Computed values

formula  symmetry  functional  remark  result
tetragonal Nb$_{2}$Zn  P4/nmm  PET-OMAD-S (machine-learned potential)  -  polycrystalline shear modulus in the Voigt-Reuss-Hill approximation 16.64 GPa; VRH-averaged elastic modulus E 47.94 GPa; elastic stiffness constant C$_{11}$ 147.8 GPa; elastic stiffness constant C$_{12}$ 131.4 GPa; elastic stiffness constant C$_{13}$ 110.6 GPa; elastic stiffness constant C$_{33}$ 202.7 GPa
hexagonal Zr$_{3}$O$_{2}$S  P6$_{3}$/mmc  MACE-MPA-0 (machine-learned potential)  -  polycrystalline shear modulus in the Voigt-Reuss-Hill approximation 60.18 GPa; VRH-averaged elastic modulus E 164.3 GPa; elastic stiffness constant C$_{11}$ 271.7 GPa; elastic stiffness constant C$_{12}$ 170.1 GPa; elastic stiffness constant C$_{13}$ 164.0 GPa; elastic stiffness constant C$_{33}$ 288.5 GPa
monoclinic MgCu$_{2}$SiS$_{3}$Se  Cm  SevenNet-0 (machine-learned potential)  -  polycrystalline shear modulus in the Voigt-Reuss-Hill approximation 21.75 GPa; VRH-averaged elastic modulus E 59.04 GPa; Poisson's ratio ν$_{H}$ in the Hill approximation 0.357; speed of sound (longitudinal, polycrystalline) 5.129 km s⁻¹; transverse sound velocity v$_{t}$ of the polycrystalline aggregate 2.417 km s⁻¹; Debye temperature from elastic wave velocities 299.5 K
cubic KSrRhH$_{6}$  F$\bar{4}$3m  PET-OMAD-S (machine-learned potential)  -  polycrystalline shear modulus in the Voigt-Reuss-Hill approximation 18.28 GPa; VRH-averaged elastic modulus E 46.43 GPa; elastic stiffness constant C$_{11}$ 59.95 GPa; elastic stiffness constant C$_{12}$ 20.48 GPa; elastic stiffness constant C$_{44}$ 17.37 GPa; Poisson's ratio ν$_{H}$ in the Hill approximation 0.270
triclinic RuPb$_{4}$P$_{4}$  P1  MACE-MPA-0 (machine-learned potential)  -  polycrystalline shear modulus in the Voigt-Reuss-Hill approximation 14.65 GPa; VRH-averaged elastic modulus E 39.86 GPa; Poisson's ratio ν$_{H}$ in the Hill approximation 0.360; speed of sound (longitudinal, polycrystalline) 2.931 km s⁻¹; transverse sound velocity v$_{t}$ of the polycrystalline aggregate 1.369 km s⁻¹; Debye temperature from elastic wave velocities 157.2 K
monoclinic Ba$_{2}$Bi$_{2}$O$_{2}$Se$_{3}$  C2/m  MACE-MPA-0 (machine-learned potential)  -  polycrystalline shear modulus in the Voigt-Reuss-Hill approximation 19.56 GPa; VRH-averaged elastic modulus E 49.80 GPa; Poisson's ratio ν$_{H}$ in the Hill approximation 0.273; speed of sound (longitudinal, polycrystalline) 3.126 km s⁻¹; transverse sound velocity v$_{t}$ of the polycrystalline aggregate 1.747 km s⁻¹; Debye temperature from elastic wave velocities 191.4 K
hexagonal TiPtSi  P$\bar{6}$2m  DFT (r2SCAN)  -  polycrystalline shear modulus in the Voigt-Reuss-Hill approximation 100.3 GPa; VRH-averaged elastic modulus E 258.4 GPa; structural energy difference relative to the Pnma form 44.95 meV/atom; Poisson's ratio ν$_{H}$ in the Hill approximation 0.288; speed of sound (longitudinal, polycrystalline) 5.769 km s⁻¹; transverse sound velocity v$_{t}$ of the polycrystalline aggregate 3.150 km s⁻¹
NiCu3Ga2  P-3m1  PET-OMat-S (machine-learned potential)  -  polycrystalline shear modulus in the Voigt-Reuss-Hill approximation 27.96 GPa; VRH-averaged elastic modulus E 77.67 GPa; elastic stiffness constant C$_{11}$ 159.0 GPa; elastic stiffness constant C$_{12}$ 114.8 GPa; elastic stiffness constant C$_{13}$ 80.51 GPa; elastic stiffness constant C$_{33}$ 180.3 GPa
KY2FeO6  R-3  DFT-PBEsol  -  polycrystalline shear modulus in the Voigt-Reuss-Hill approximation 41.05 GPa; VRH-averaged elastic modulus E 102.5 GPa; elastic stiffness constant C$_{11}$ 172.7 GPa; elastic stiffness constant C$_{12}$ 65.18 GPa; elastic stiffness constant C$_{13}$ 9.94 GPa; elastic stiffness constant C$_{33}$ 122.3 GPa
BaSr2O3  Immm  DFT (LDA)  -  polycrystalline shear modulus in the Voigt-Reuss-Hill approximation 52.70 GPa; VRH-averaged elastic modulus E 133.7 GPa; Poisson's ratio ν$_{H}$ in the Hill approximation 0.268; speed of sound (longitudinal, polycrystalline) 5.402 km s⁻¹; transverse sound velocity v$_{t}$ of the polycrystalline aggregate 3.041 km s⁻¹
tetragonal MgSc$_{2}$Sn  P4/mmm  PET-OMAD-S (machine-learned potential)  -  polycrystalline shear modulus in the Voigt-Reuss-Hill approximation 42.33 GPa; VRH-averaged elastic modulus E 103.2 GPa; elastic stiffness constant C$_{11}$ 110.9 GPa; elastic stiffness constant C$_{12}$ 26.33 GPa; elastic stiffness constant C$_{13}$ 45.11 GPa; elastic stiffness constant C$_{33}$ 96.81 GPa
rhombohedral Li$_{2}$Cd$_{2}$PSb  R3m  DFT-PBEsol  -  polycrystalline shear modulus in the Voigt-Reuss-Hill approximation 28.69 GPa; VRH-averaged elastic modulus E 72.16 GPa; elastic stiffness constant C$_{11}$ 86.78 GPa; elastic stiffness constant C$_{12}$ 32.65 GPa; elastic stiffness constant C$_{13}$ 27.36 GPa; elastic stiffness constant C$_{33}$ 98.84 GPa
La2OTeS  Ima2  MACE-MPA-0 (machine-learned potential)  -  polycrystalline shear modulus in the Voigt-Reuss-Hill approximation 16.90 GPa; VRH-averaged elastic modulus E 46.61 GPa; highest Γ-point phonon frequency of the simulation cell 413.7 cm^-1; alloy formation enthalpy from the Ibam parent compounds La$_{2}$OS$_{2}$ and La$_{2}$OTe$_{2}$ 57.64 meV/atom; Poisson's ratio ν$_{H}$ in the Hill approximation 0.379; speed of sound (longitudinal, polycrystalline) 3.825 km s⁻¹
orthorhombic SrMg$_{2}$Ti$_{2}$O$_{7}$  Imm2  rigid-ion Morse (force field)  doubtful  polycrystalline shear modulus in the Voigt-Reuss-Hill approximation 77.38 GPa; VRH-averaged elastic modulus E 200.8 GPa; Poisson's ratio ν$_{H}$ in the Hill approximation 0.298; speed of sound (longitudinal, polycrystalline) 7.950 km s⁻¹; transverse sound velocity v$_{t}$ of the polycrystalline aggregate 4.267 km s⁻¹; Debye temperature from elastic wave velocities 634.0 K
Y2InAlN4  P3m1  PET-OMAD-S (machine-learned potential)  -  polycrystalline shear modulus in the Voigt-Reuss-Hill approximation 30.02 GPa; VRH-averaged elastic modulus E 83.36 GPa; elastic stiffness constant C$_{11}$ 174.9 GPa; elastic stiffness constant C$_{12}$ 106.0 GPa; elastic stiffness constant C$_{13}$ 100.2 GPa; elastic stiffness constant C$_{33}$ 159.1 GPa
HfGeO4  Pmmm  PET-OMat-S (machine-learned potential)  -  polycrystalline shear modulus in the Voigt-Reuss-Hill approximation 72.63 GPa; VRH-averaged elastic modulus E 193.8 GPa; Poisson's ratio ν$_{H}$ in the Hill approximation 0.334; speed of sound (longitudinal, polycrystalline) 6.173 km s⁻¹; transverse sound velocity v$_{t}$ of the polycrystalline aggregate 3.082 km s⁻¹; Debye temperature from elastic wave velocities 457.3 K